Computed values

Within HSE06, Gd on Ta's site in amorphous Ta2O5 (mean over sites) (remark: this method missed its lab check; a learned potential made the glass; only 1 of 6 sites gave a value) is found to have a vertical level position in the gap measured from E_V, charge change -1 to 0 of 0.00 eV and a vertical CTL (-1 → 0) depth from the CBM of 4.88 eV.
A Pb substitutional on Ti in a-O₀.₆₆₆₇Ti₀.₃₃₃₃ (average over sites) was studied in HSE06 (remark: this method missed its lab check; a learned potential made the glass; only 1 of 6 sites gave a value), where its vertical level position in the gap measured from E_V, charge change 0 to +1 equals 0.53 eV and its vertical CTL (0 → +1) depth from the CBM equals 3.71 eV.
Within HSE06, a vanadium substitutional on Si in a-Si₀.₄N₀.₄O₀.₂ (average over sites) (remark: this method missed its lab check in oxides; a learned potential made the glass; only 2 of 6 sites gave a value) is found to have a vertical level position in the gap measured from E_V, charge change 0 to +1 of 0.28 eV and a vertical CTL (0 → +1) depth from the CBM of 4.59 eV.
Within HSE06, Se on Ga's site in amorphous InGaZnO4 (mean over sites) (remark: this method missed its lab check; a learned potential made the glass; often inside a band) is found to have a vertical level position in the gap measured from E_V, charge change +2 to +3 of -0.34 eV, a vertical CTL (+2 → +3) depth from the CBM of 3.08 eV, a vertical level position in the gap measured from E_V, charge change +1 to +2 of -0.32 eV and a vertical CTL (+1 → +2) depth from the CBM of 3.06 eV.